Q: What does HSE06 give for hexagonal ScInAl in P-6m2?
A: The calculated band gap is 0.00 eV.

Q: What does MS0 give for monoclinic TaMo(100) surface in C2/m (11.9 Å film)?
A: The calculated band gap is 0.00 eV.

Task: estimate the GW (G0W0 from HSE06) result for rhombohedral PdPbF<sub>6</sub> in R-3m.
Answer: calculated band gap 5.30 eV

Q: What does PBEsol give for monoclinic PdAu<sub>3</sub>In<sub>2</sub>(100) surface in C2/m (5.9 Å film)?
A: The calculated band gap is 0.00 eV.

Q: What does HSE06 give for tetragonal ordered PbS<sub>0.2</sub>Se<sub>0.8</sub>(110) surface in I4/m (13.6 Å film)?
A: The calculated band gap is 1.52 eV.

Q: What does r²SCAN+SOC give for the (010) surface of KSnH in P21/m (11.4 Å film)?
A: The calculated band gap is 0.42 eV.

Q: What does DSH give for monoclinic Ba<sub>2</sub>Hf<sub>3</sub>O<sub>8</sub> in C2/m?
A: The calculated band gap is 7.10 eV.

Q: What does HSE06 give for a (0001)-oriented slab of Ta<sub>5</sub>Mo<sub>2</sub> (about 13 Å thick ({111} on the underlying cubic axes), with Nb for the outermost Ta)?
A: The calculated band gap is 0.00 eV.

Task: estimate the HSE12s result for tetragonal Ag<sub>3</sub>Cu<sub>4</sub> in I4/mmm.
Answer: calculated band gap 0.00 eV

Q: What does HSE06 give for triclinic CuClI(100) surface in P-1 (8.1 Å film)?
A: The calculated band gap is 0.00 eV.

Task: estimate the HSE06 result for tetragonal MgSc<sub>4</sub>Al<sub>5</sub>(101) surface in P4/mmm (12.5 Å film).
Answer: calculated band gap 0.00 eV

Q: What does PBEsol give for trigonal CsAgSnCl<sub>6</sub>(11-20) surface in P312 (6.8 Å film)?
A: The calculated band gap is 1.62 eV.

Q: What does LDA give for a freestanding sheet of orthorhombic GaAlSe<sub>3</sub> in Cmc2<sub>1</sub> (3 layers)?
A: The calculated band gap is 1.78 eV.

Q: What does LDA give for a (001) film of MgScNi (about 8 Å thick (on the ordered crystal's own axes))?
A: The calculated band gap is 0.00 eV.

Task: estimate the HSE06 result for tetragonal HfNbTi<sub>3</sub>C<sub>5</sub>(110) surface in I4mm (4.4 Å film).
Answer: calculated band gap 0.00 eV

Q: What does HSE06 give for tetragonal Sr<sub>4</sub>IrAu(101) surface in P4/mmm (16.9 Å film)?
A: The calculated band gap is 0.00 eV.